{"compound": "reaction Ru(MeCp)2* → Ru(MeCp)* + (MeCp)* on Ru(0001)", "method": "harmonic transition-state theory on rev-vdW-DF2", "remark": "this method missed its lab check on barriers; the saddle is mainly another motion than the bond's breaking", "log10 k_fwd (s⁻¹) at 200 °C": 0.7, "log10 k_fwd (s⁻¹) at 300 °C": 2.9, "log10 k_fwd (s⁻¹) at 400 °C": 4.4, "base-10 logarithm of the per-site reverse rate constant in s⁻¹ at 300 °C and unit coverages": -17.8, "common logarithm of the reaction probability per molecule striking the surface from the gas at 300 °C": -3.0}
{"compound": "the reaction Rh(acac)(CO)* → Rh(CO)* + acac* on Rh(211)", "system": "acac: acetylacetonate", "method": "harmonic transition-state theory on RPBE//rev-vdW-DF2", "log10 k_fwd (s⁻¹) at 200 °C": 7.1, "log10 k_fwd (s⁻¹) at 300 °C": 7.9, "log10 k_fwd (s⁻¹) at 400 °C": 8.5, "base-10 logarithm of the per-site reverse rate constant in s⁻¹ at 300 °C and unit coverages": 6.9}
{"compound": "reaction CH₃CH₂C(O)CHCHCCH* + O* → CH₃CHC(O)CHCHCCH* + OH* on the Mo(110) surface", "method": "harmonic transition-state theory on rev-vdW-DF2", "remark": "this method missed its lab check on barriers; the barrier may be too low, as DFT didn't follow the whole path", "log10(k_f/s⁻¹) at 200 °C, per site at unit coverages": -3.0, "log10(k_f/s⁻¹) at 300 °C, per site at unit coverages": -0.2, "log10(k_f/s⁻¹) at 400 °C, per site at unit coverages": 1.8, "base-10 logarithm of the per-site reverse rate constant in s⁻¹ at 300 °C and unit coverages": 6.2}